UO₂Br (space group Cmcm), two-dimensional (2D) nanosheet, 1L nanosheet | TASK | net magnetic moment μ 0.25 Bohr magnetons per atom